Phosphorus substituting for silicon in sinoite (Si2N2O) (spin-polarized, total moment 1 μB at charge state 0 and 0 μB at charge state -1) was studied in HISS (remark: one charge is never the lowest (negative U); it has rearranged away from the named sites), where its mass-weighted displacement ΔQ between the charge states (0/-1) equals 6.86 amu^½ Å and its largest displacement of an atom between the charge states (0/-1) equals 1.02 Å.
An O atom (bonded to 1 Ga and 3 Zn; 2.85 Å from the defect) at interstitial H (charge -1; as a hydroxyl; nearest metals Ga at 2.4 Å, Ga at 2.5 Å, Ga at 2.6 Å, Ga at 3.0 Å and In at 3.1 Å) in amorphous In-Ga-Zn oxide (In:Ga:Zn = 1:4:1) was studied in r²SCAN (remark: not checked against measurements; a learned potential made the glass; metals trap two of the electrons, and in HSE06 such forms are almost never as stable as charge +1; without the cell's charged background, about 0.2 eV higher per unit of positive charge; with the core hole its sign may differ), where its initial-state O 1s binding-energy shift (relative to its element's mean in the defect-free film) equals -0.03 eV and its initial-state O 1s binding-energy shift (relative to the same atom without the defect) equals -0.17 eV.
Within LAK on r2SCAN geometries, an O atom (bonded to 4 Zn; 3.99 Å from the defect) at interstitial H (charge -1; as H on metal; nearest metals Zn at 1.6 Å, Zn at 1.7 Å, Ga at 2.5 Å, Zn at 2.9 Å and Zn at 2.9 Å) in amorphous Ga-Zn mixed oxide with a molar Ga-to-Zn ratio of 1:2 (remark: such values missed their lab check; a learned potential made the glass; usually not the lowest form at this charge; includes a lasting rearrangement of the glass) is found to have a quadrupole coupling C_Q of ¹⁷O of 2.41 MHz.
Within ωB97M-V//r2SCAN+rVV10, the ligand transfer F* + Si(CH3)4 → CH3* + SiF(CH3)3, which hands CH3 to a top In atom (originally bonded to 3 O and 3 F) on fluorinated bixbyite In2O3(111) with 3.4 F/nm² (1.78 nm² slab cell) (remark: r2SCAN+rVV10 missed its lab check on barriers; the reagent may bind far more strongly at the surface's O) is found to have an activation barrier (from the adsorbed state) of 1.59 eV and an overall barrier (largest rise from any state to a later one, desorption included) of 1.59 eV.
Within BEEF-vdW on rev-vdW-DF2 geometries, an ordered monolayer of the carboxylic acid C9H18O2 (R-COOH → RCOO* + H*, R = octyl, H* on a surface anion) on clean MgO(100) (1-molecule cell, 3.79 molecules/nm²) (remark: this kind of calculation missed its lab check; such changes were mostly too negative) is found to have a change in work function on coating (the step in the vacuum level, with no band bending) of 0.98 eV.
The band of the torsion of OH bonded to Si (mixed with the bend of OH bonded to Ru; the higher in wavenumber of 2 such; one mode per cell) at the reacting site after the step O-Ru(C5H5)(CO)2* + H2O → O-Ru(OH)(CO)2* + CpH (earlier: RuCpEt(CO)2 binds at O-H and loses Et as C2H6) on α-cristobalite SiO2(101) with 4.9 single silanols per nm² (1.6 nm² cell) was studied in rev-vdW-DF2 (remark: not checked against measurements; the product may have lower forms), where its infrared intensity (per cell, field normal to the surface) equals 13 km/mol.
A Si atom (bonded to 3 O at 1.62 to 1.67 Å and 1 Si at 2.49 Å; 1.3 Å from the defect's centre; 4.6 Å into the amorphous SiO2 from the interface at the C face (000-1) of 4H-SiC) at an O vacancy (charge 0; 4.3 Å into the amorphous SiO2 from the interface at the C face (000-1) of 4H-SiC) in a stack of SiO2 on the polar planes of SiC (4H polytype) was studied in r2SCAN ΔSCF on HSE06 geometries (remark: atoms' shifts narrowly missed their lab check; one small model of the interface; the frozen core made Si's shifts 12% too large in test molecules), where its core-level Si 2p binding-energy shift (relative to the same atom without the defect) equals -0.67 eV.
the reaction Cu(Me-amd)* → Cu* + Me-amd* on Al/Cu-terminated η2-CuAl(001) (axes b < c < a) (Me-amd: N,N'-dimethylacetamidinate) was studied in RPBE//rev-vdW-DF2, where its activation barrier from the adsorbed reactant equals 0.34 eV and its energy of the transition state relative to the gas-phase reactant equals -2.75 eV.
The O atom (of those within 4 Å) whose 1s level changes most at an O vacancy (charge 0) in amorphous InGaZnO_x (In/Ga/Zn molar ratio 5/1/6) was studied in r2SCAN with half a core hole (remark: such values missed their lab check; a learned potential made the glass; some sites may ionize in a larger cell; some sites include a lasting rearrangement of the glass), where its shift of the onset of the O K-edge absorption (relative to the same atom without the defect, mean over the 3 sites where it's bonded to 1 Ga and 3 Zn) equals -0.42 eV, its shift of the onset of the O K-edge absorption (relative to the same atom without the defect, mean over the 3 sites where it's bonded to 2 In, 1 Ga and 1 Zn) equals -0.34 eV, its shift of the onset of the O K-edge absorption (relative to the same atom without the defect, mean over the 5 sites where it's bonded to 1 In and 3 Zn) equals -0.16 eV, its shift of the centroid of the O K-edge absorption (relative to the same atom without the defect, mean over 26 sites) equals -0.09 eV, its shift of the centroid of the O K-edge absorption (relative to the same atom without the defect, lowest of 26 sites) equals -0.60 eV and its shift of the centroid of the O K-edge absorption (relative to the same atom without the defect, highest of 26 sites) equals 0.35 eV.
Within r2SCAN ΔSCF on r2SCAN+rVV10 geometries, a C atom (bonded to 3 H and C; one of 3 alike) of intact adsorbed dicobalt hexacarbonyl tert-butylacetylene on fluorinated monoclinic HfO2(-111) with a surface F density of 18.3 × 10¹⁴ cm⁻² (areal coverage of 0.76 per square nanometer) (remark: not checked against measurements; the surface is metastable, as it has a lower form; a bond of the surface opens; less sure, as electrons probably drifted into a level that the hole pulls down) is found to have a core-level C 1s binding-energy shift (relative to C bonded to 3 H and C in gaseous CCTBA) of 0.21 eV and a final-state (screening) part of the C 1s shift (relative to C bonded to 3 H and C in gaseous CCTBA) of -0.57 eV.
Within scalar-relativistic r2SCAN, a free pair of neutral lutetium and tantalum atoms (spin treatment: unrestricted, state: lowest found) (remark: spin-contaminated, so the true ground state's may differ) is found to have a net number of unpaired spins (1.8 Å apart) of 0.00.
the gas-phase protolysis Si(CH3)3(N(CH3)2) + CH3C(O)OH → Si(CH3)2(N(CH3)2)(OC(CH3)(O)) + CH4 was studied in transition-state theory with Eckart tunneling on ωB97M-V//ωB97X-D3(BJ) (remark: this method missed its lab check on rates), where its log10 of the rate constant in cm³ molecule⁻¹ s⁻¹ (100 °C, high-pressure limit) equals -37.2, its log10 of the rate constant in cm³ molecule⁻¹ s⁻¹ (200 °C, high-pressure limit) equals -32.8, its log10 of the rate constant in cm³ molecule⁻¹ s⁻¹ (300 °C, high-pressure limit) equals -29.9 and its log10 of the rate constant in cm³ molecule⁻¹ s⁻¹ (400 °C, high-pressure limit) equals -27.8.
Within r2SCAN on HSE06 geometries, P on Si's site next to a vacancy of Si in 3C-SiC (F-43m) (3C polytype, charge -1, spin 1, about Cs symmetry, nucleus: P with 4 C at 1.70 to 1.85 Å, part of the defect, 3.71 Å from the atom with the most spin) is found to have a net spin on the atom (in its Voronoi cell) of -0.002 electrons.
a polar Pca2_1 Hf0.5Zr0.5O2(001) slab between the Ti faces of two TiN(111) electrodes shorted together (8 cation planes thick, ordered alloy, rock-salt TiN strained to fit the film, single domain, polarization counted from cubic fluorite, with Ge in place of all the outermost cations at its top interface, polarized toward the top interface) was studied in PBEsol on r2SCAN+rVV10 geometries (remark: the same calculation in HSE06 missed its lab check; an interface reacted), where its electron barrier (interface that the polarization points away from) equals 0.85 eV, its electron barrier (interface that the polarization points toward) equals 1.54 eV, its hole barrier (interface that the polarization points away from) equals 3.23 eV and its hole barrier (interface that the polarization points toward) equals 2.54 eV.
monoclinic (P21/c) Hf0.25Zr0.75O2 with Si on 3.12% of the cation sites (stress-free, one quasi-random Zr24Hf7SiO64 cell) was studied in PBEsol (remark: not checked against measurements), where its shortest edge of the pseudocubic cell equals 5.135 Å, its middle edge of the pseudocubic cell equals 5.173 Å and its longest edge of the pseudocubic cell equals 5.316 Å.
PF3 adsorbed on silicon-terminated PtSi(011) (lattice axes b < a < c) with a precoverage of 12.7 Pt per nm² (slab cell with a surface area of 1.58 nm²) was studied in optB88-vdW//rev-vdW-DF2 (remark: the same calculation in rev-vdW-DF2 missed its lab check on clean surfaces; the surface itself rearranges; the layer rearranges into a lower form than its reference; an adsorbed state may be short-lived; the layer has a lower arrangement that the search missed; the layer is metastable), where its adsorption energy (negative if bound) equals -1.48 eV.
Antimony substituting for selenium in triclinic ordered GeSe0.25S0.75 (P-1) (atomically ordered alloy) was studied in r2SCAN+rVV10, where its distance from the Sb atom to its nearest neighbour, Ge (charge -1) equals 2.67 Å and its displacement of the Sb atom from the lattice site (charge -1) equals 0.19 Å.
Within r²SCAN, an In atom (with a share of the trapped electrons; neighbours O at 2.12, 2.19, 2.20 and 2.27 Å; nearest metal In at 2.77 Å; 3.79 Å from the defect) at interstitial H (charge -1; as a hydroxyl; nearest metals In at 2.4 Å, In at 2.5 Å, In at 2.5 Å, In at 2.6 Å and Ga at 3.0 Å) in amorphous In-Ga mixed oxide with a molar In-to-Ga ratio of 2:1 (remark: such values missed their lab check, which had only other elements; a learned potential made the glass; metals trap two of the electrons, and in HSE06 such forms are almost never as stable as charge +1; includes a lasting rearrangement of the glass) is found to have a quadrupole coupling C_Q of ¹¹⁵In of -195 MHz and a field-gradient asymmetry η of 0.14.
The complex formed by a gallium self-interstitial and magnesium substituting for gallium in monoclinic Ga2O3 (charge-state-specific ground-state geometry) was studied in HSE06 (remark: not checked against measurements), where its change in formation energy at a hydrostatic volume change of -1.5% (charge +2, Fermi level at the valence band top) equals 193 meV, its change in formation energy at a hydrostatic volume change of +1.5% (charge +2, Fermi level at the valence band top) equals -196 meV, its change in formation energy at -2% biaxial strain in the (001) plane (charge +2, Fermi level at the valence band top) equals 69 meV, its change in formation energy at +2% biaxial strain in the (001) plane (charge +2, Fermi level at the valence band top) equals -7 meV, its change in formation energy at -1% strain under uniaxial stress along [100] (charge +2, Fermi level at the valence band top) equals 51 meV and its change in formation energy at +1% strain under uniaxial stress along [100] (charge +2, Fermi level at the valence band top) equals -57 meV.
a single Ni adatom on 3% biaxially tensile-strained Au(111) was studied in PBEsol (remark: not checked against measurements; functionals disagree on its spin), where its hopping diffusion barrier in the easiest direction equals 0.171 eV and its barrier for exchange with a surface atom equals 0.263 eV.
Within PBEsol, the band of the bend of OH bonded to two Al (the 2nd highest in wavenumber of 4 such; 2 modes per cell) at the reacting site after the step O-H* + Si(nPr)Cl3 → O-Si(nPr)Cl2* + HCl on surface-hydroxylated α-Al2O3(0001) with bridge-bonded OH at an areal density of 15.3 nm⁻² (1.4 nm² per periodic cell) (remark: not checked against measurements; the product may have lower forms; less sure, as it couples to atoms that were held; rough, from few k-points) is found to have an infrared intensity (per cell, summed over both in-plane directions) of 500 km/mol.
Within r2SCAN-D4/SMD//B3LYP-D4 with no outer waters and a literature proton hydration energy, the aqueous equilibrium [Fe(CH3N5)2(OH)2(H2O)2]⁺ ⇌ [Fe(CH2N5)(CH3N5)(OH)2(H2O)2] + H⁺ (ligand, in any protonation state: 5-aminotetrazolate) (remark: the same calculation in ωB97M-V/SMD missed its lab check; the method's mean absolute error on like measurements is 4.0 log units) is found to have a pKa at 25 °C of 4.7.
Within optB88-vdW//rev-vdW-DF2, SiH3Cl* → SiH2Cl* + H* on Cl-precovered Co/Si-terminated CoSi(100) (8.5 Cl/nm²) (slab cell with a surface area of 1.17 nm²) (remark: the same calculation in rev-vdW-DF2 missed its lab check on clean surfaces' barriers; the surface itself rearranges; the layer rearranges into a higher form than its reference, and a lower one may exist) is found to have a reverse activation barrier from the separately adsorbed products of 0.40 eV.
A surface Ta atom (bonded to 5 N, and to 2 F and W of the adsorbate; level with the adsorbate-free surface's top heavy atom) beside intact adsorbed WF6 on uncovered, distorted (100) face of TaN in its cubic phase (areal coverage of 0.65 per square nanometer) was studied in RPBE ΔSCF on r2SCAN+rVV10 geometries (remark: its lab check passed, but had no case like this; the thin slab distorts; the surface is metastable, as it has a lower form; a lower magnetic state wasn't used; the slab is probably too thin, so it may be 0.4 eV off; a bond of the surface opens), where its core-level Ta 4f7/2 binding-energy shift (relative to the substrate's own line) equals 0.03 eV.